First-principles data

Task: estimate the r²SCAN+rVV10 result for monoclinic NpIn2NaCl6 [C2/m, monoclinic].
Answer: hole mass (along b) 22 m_e and hole mass (at 7° from [10−1]) 38 m_e